Simulation summary

Formula & Space group & Theory & Result \\
\hline
Y4Au3Si & Pmm2 & r2SCAN & mean Bader charge on yttrium atoms 1.73 e; mean Bader charge on gold atoms -1.79 e; mean Bader charge on silicon atoms -1.57 e \\
Mn2CoGaC & P4/mmm & r2SCAN & mean Bader charge on manganese atoms 0.78 e; mean Bader charge on cobalt atoms 0.21 e; mean Bader charge on gallium atoms -0.29 e; mean Bader charge on carbon atoms -1.48 e \\
Lu1 O6 Y3 & No. 5 & r2SCAN & mean Bader charge on lutetium atoms 2.18 e; mean Bader charge on yttrium atoms 2.21 e; mean Bader charge on oxygen atoms -1.47 e \\
Al1 Ta1 V1 & No. 38 & r2SCAN & mean Bader charge on tantalum atoms 0.25 e; mean Bader charge on vanadium atoms -0.01 e \\
P4 Sb1 Y6 & No. 63 & r2SCAN & mean Bader charge on yttrium atoms 1.67 e; mean Bader charge on antimony atoms -1.96 e; mean Bader charge on phosphorus atoms -2.02 e \\
CaAg2Al2 & I4/mmm & r2SCAN & mean Bader charge on calcium atoms 1.43 e; mean Bader charge on silver atoms -1.78 e; mean Bader charge on aluminum atoms 1.06 e \\
Au1 Sn1 U1 & No. 194 & r2SCAN & mean Bader charge on uranium atoms 1.46 e; mean Bader charge on gold atoms -1.14 e; mean Bader charge on tin atoms -0.33 e \\
N2 O1 Ta1 Y1 & No. 1 & r2SCAN & mean Bader charge on yttrium atoms 2.14 e; mean Bader charge on tantalum atoms 2.69 e; mean Bader charge on oxygen atoms -1.41 e; mean Bader charge on nitrogen atoms -1.71 e \\
RbFeS2 & Immm & r²SCAN+rVV10 & mean Bader charge on rubidium atoms 0.84 e; mean Bader charge on iron atoms 1.08 e; mean Bader charge on sulfur atoms -0.96 e \\
Bi1 Na1 O8 S2 & No. 11 & r2SCAN & mean Bader charge on sodium atoms 0.92 e; mean Bader charge on bismuth atoms 2.20 e; mean Bader charge on sulfur atoms 4.07 e; mean Bader charge on oxygen atoms -1.41 e \\
ordered SrMg$_{0.5}$Zn$_{0.5}$Cu$_3$ & No. 12 & r2SCAN & mean Bader charge on strontium atoms 1.37 e; mean Bader charge on magnesium atoms 1.32 e; mean Bader charge on copper atoms -0.65 e; mean Bader charge on zinc atoms -0.19 e \\
Ga2 Ir1 Ni1 Rh4 & No. 123 & r2SCAN & mean Bader charge on nickel atoms 0.21 e; mean Bader charge on rhodium atoms -0.30 e; mean Bader charge on iridium atoms -0.36 e; mean Bader charge on gallium atoms 0.67 e \\